Simulation summary

Sc3Ru3BAs2 (#189) / DFT (r2SCAN) / atomic volume: 15 Å3/atom
BeAl2C2 (#194) / DFT (r2SCAN) / atomic volume: 10 Å3/atom
Ti2SnC (#187) / DFT (r2SCAN) / atomic volume: 15 Å3/atom
Ti2CN (#166) / DFT (r2SCAN) / atomic volume: 10 Å3/atom
Cs2GeBr2F4 (#139) / r2SCAN+rVV10 / atomic volume: 23 Å3/atom
CaCo2Ge2 (#139) / DFT-PBE / atomic volume: 16 Å3/atom
AcHO (#129) / DFT (r2SCAN) / atomic volume: 18 Å3/atom
(H3O)GeCl3 (#146) / r2SCAN+D4 / atomic volume: 20 Å3/atom